Simulation summary

r2SCAN with HSE06 band edges predicts that an Yb₃Si₅/GaP (110) Schottky contact (remark: this method failed a lab check: a barrier's change between two contacts on one III–V crystal; this method failed a lab check: a barrier's change between two nitrides or other such compounds on Si or Ge) has a φ_Bn of 1.27 eV and a φ_Bp of 0.967 eV.
r2SCAN+rVV10 with HSE06 band edges predicts that trigonal MgI₂ (0001) deposited on cubic SnF₃ (111) has a valence band discontinuity ΔE_v (positive if higher in MgI₂) of 0.742 eV and a conduction band discontinuity ΔE_c (positive if higher in MgI₂) of 0.909 eV.
a dielectric-dependent hybrid + SOC gives the interface of β-(AlₓGa₁₋ₓ)₂O₃ (x = 0.125) with β-(AlₓGa₁₋ₓ)₂O₃ (x = 0.75) grown on β-Al₀.₅Ga₁.₅O₃(2̄01) (remark: this method failed a lab check: barrier for holes) a valence band discontinuity ΔE_v (positive if higher in β-Al₀.₂₅Ga₁.₇₅O₃) of 0.374 eV.
r2SCAN+rVV10 with HSE06 band edges predicts that cubic CaF₂ (110) deposited on cubic Y₂O₃ (110) has a valence band discontinuity ΔE_v (positive if higher in CaF₂) of -2.95 eV and a conduction band discontinuity ΔE_c (positive if higher in CaF₂) of 0.865 eV.
r2SCAN+rVV10 gives a film of orthorhombic Ni₃B (010) on rhombohedral Sb₂Te₃ (0001) (remark: this method failed a lab check: work of separation) a work of separation of 2.48 J m⁻².
a dielectric-dependent hybrid + SOC predicts that the interface of LaGaO₃ with NaSbO₃ grown on NdGaO₃(001) (remark: this method failed a lab check: barrier for electrons) has a conduction band discontinuity ΔE_c (positive if higher in NaSbO₃) of -3.03 eV.
r2SCAN+rVV10 gives a film of cubic Cu (111) on cubic Ag (111) a work of separation of 2.64 J m⁻², a shortest nearest-neighbor distance across the interface of 2.50 Å and a contact potential difference of 0.437 eV.
r2SCAN+rVV10 with HSE06 band edges predicts that orthorhombic Sb₂S₃ (100) deposited on tetragonal LaSF (001) has a valence band discontinuity ΔE_v (positive if higher in Sb₂S₃) of 0.778 eV and a conduction band discontinuity ΔE_c (positive if higher in Sb₂S₃) of 0.210 eV.
r2SCAN+rVV10 predicts that a film of trigonal Ta₂N (101̄0) on tetragonal ZrO₂ (100), coincidence cell 2 (remark: this method failed a lab check: work of separation) has a work of separation of 2.64 J m⁻².
r2SCAN+rVV10 predicts that R-3c AlF3(01-12) on I-42m Zr3GeO8(001) has a work of separation of 1.39 J m⁻², a shortest nearest-neighbor distance across the interface of 1.90 Å and an interface dipole Δ of 2.95 eV.
r2SCAN+rVV10 gives P4/nmm PbClF(001) on Pm-3m SrZrO3(100), fit 3 a work of separation of 0.582 J m⁻², a shortest nearest-neighbor distance across the interface of 2.15 Å and an interface dipole Δ of 1.66 eV.
r2SCAN+rVV10 with HSE06 band edges gives Cmcm La3TaO7(001) on R-3c LaAlO3(10-14) a valence band discontinuity ΔE_v (positive if higher in La₃TaO₇) of 0.576 eV and a conduction band discontinuity ΔE_c (positive if higher in La₃TaO₇) of 0.260 eV.
r2SCAN+rVV10 predicts that a film of Ta (110) on Ga-terminated Ti₂GaC (0001) has a work of separation of 4.28 J m⁻², an adhesion energy W_ad (capped at twice the metal's surface energy) of 4.28 J m⁻², a Young–Dupré contact angle of 60.2 deg and a separation between the metal and substrate slabs of 2.22 Å.
r2SCAN+rVV10 predicts that AlRe₆Zr₆Si₅ (#189) (partner: Zn(0001)) has a work of adhesion to Zn(0001) (r2SCAN+rVV10) of 3.63 J m⁻² and an adhesion-to-cohesion ratio for contact with zinc (0001) at the r²SCAN-rVV10 level of 3.05.
r2SCAN+rVV10 gives a film of orthorhombic BaPd (010) on cubic HfPdSn (100) (remark: this method failed a lab check: work of separation) a work of separation of 1.45 J m⁻².
r2SCAN+rVV10 predicts that a film of cubic Pt (100) on tetragonal BaNb₄O₆ (001) has a work of separation of 2.43 J m⁻², a shortest nearest-neighbor distance across the interface of 2.51 Å and a contact potential difference of 2.68 eV.
r2SCAN meta-GGA gives Al₂IrNi₄Ti (#139) an incompressibility of 209 GPa.
revTPSS gives Ni₁₁Ta₁₂B₁₀ (#187) (substrate: GaN(0001)) a misfit strain for the best simple lattice match to GaN(0001) of 0.4 %, a lattice mismatch strain on GaN(0001) (best symmetry-preserving match) of 0.4 %, an epitaxial strain on GaN(0001) (best simple symmetry-preserving lattice match) of 0.4 % and a minimum coincidence cell area A_min on GaN(0001) for misfit up to 2% of 36 Å².
r2SCAN meta-GGA predicts that Bi₂GeO₅ (#36) has a shear modulus of elasticity of 45 GPa and an elastic modulus of 110 GPa.
r2SCAN+rVV10 with HSE06 band edges gives hexagonal Ti₂AlC (0001) on top of orthorhombic MoO₃ (100) (remark: this method failed a lab check: a barrier's change between two metals on one substrate) a φ_Bn of 0.185 eV and a φ_Bp of 3.02 eV.
r2SCAN+rVV10 with HSE06 band edges predicts that cubic NaCl (100) deposited on cubic ZrOS (110), coincidence cell 2 has a valence band discontinuity ΔE_v (positive if higher in NaCl) of -1.58 eV and a conduction band discontinuity ΔE_c (positive if higher in NaCl) of 1.62 eV.
r2SCAN+rVV10 with HSE06 band edges predicts that rhombohedral Ti₈C₅ (0001) on top of orthorhombic AlGaN₂ (010) [wurtzite (10-10)] (remark: this method failed a lab check: a barrier's change between two metals on one substrate) has a φ_Bn of 1.69 eV and a φ_Bp of 2.70 eV.
r2SCAN meta-GGA predicts that YMgPt (P-62m) (partner: Mg(0001)) has a r2SCAN work of adhesion to Mg(0001) of 1.56 J m⁻² and a W_ad/W_coh with Mg(0001) (r2SCAN) of 1.28.
HSE06 with r2SCAN's spin-orbit shift predicts that a WSTe/GaS heterobilayer has a calculated energy gap of GaS of 3.30 eV and a calculated energy gap of WSTe of 1.65 eV.